K3Mg4Se4Br3 (space group Pmc21) was studied in r²SCANh, where its volume equals 30.0 Å³ per atom. TiVSb (space group I4/mmm) was studied in DFT (PBE), where its formation energy equals -0.34 eV per atom. Tl₂PdBr₄ (space group Pmma) was studied in r²SCAN+rVV10, where its net magnetic moment equals 0.00 μB per atom. alpha-Ga₄GeO₈ was studied in r2SCAN meta-GGA, where its calculated band gap equals 3.06 eV. Within r2SCAN meta-GGA, Mg₃AlN₃ (space group R3m) is found to have a net magnetic moment of 0.00 μB per atom. Mn₂CrF₆ (space group P4₂/mnm) (element: Cr) was studied in r²SCAN+U+V (U and V by linear response), where its largest moment of an atom by r2SCAN+U+V equals 4.25 μB. Within HSE06 hybrid DFT, half-Heusler NaMgP (space group F-43m) is found to have a calculated band gap of 2.33 eV. Within r2SCAN meta-GGA, LiVN (space group P4/nmm) is found to have a largest atomic moment of 0.63 μB, a magnetisation of 0.00 T, a size of the spin polarisation at Fermi level of 0.0 % and a lead of parallel spins over the best other order of -24 meV per magnetic atom. Na₂MgSe₂ (space group Pbcn) was studied in r2SCAN meta-GGA, where its formation energy equals -1.35 eV per atom. ZrZn₂Al₂ (space group Cmmm) was studied in r2SCAN meta-GGA, where its bulk modulus equals 107 GPa. Rb₂VRh₃As₄ (space group Cmme) was studied in r²SCAN+rVV10 (remark: the magnetic order is undecided), where its net magnetic moment equals 0.00 μB per atom. sodium nitrate (NaNO₃) (space group P-1) was studied in DD-r²SCANH, where its excess of the least direct gap over the band gap by DD-r2SCANH equals 0.16 eV.